Computed values

Within PET-OMat-S (machine-learned potential), AlMo4Mg (C2/m) is found to have a Voigt–Reuss–Hill shear modulus of 61.47 GPa, a polycrystalline Young's modulus (Hill) of 161.4 GPa, a Poisson's ratio νH in the Hill approximation of 0.313, a longitudinal sound speed in the polycrystalline material of 5.521 km s⁻¹, a polycrystalline transverse sound velocity of 2.881 km s⁻¹ and a Debye temperature (elastic) of 378.8 K.
Within rigid-ion Morse (force field), Sn2GeSiO8 (P2/m) (+4.5% (001) biaxial strain) is found to have a V/N of 10.9 Å³ per atom.
Within PBE0@PBE, an ultrathin sheet of ordered Sn0.5Ge0.5Se is found to have a computed minimum direct band gap of 2.001 eV.
LaTeF (P4/nmm) was studied in DFT-PBEsol, where its elastic constant C13 equals 59.08 GPa, its elastic constant C33 equals 98.61 GPa and its elastic constant C44 equals 45.72 GPa.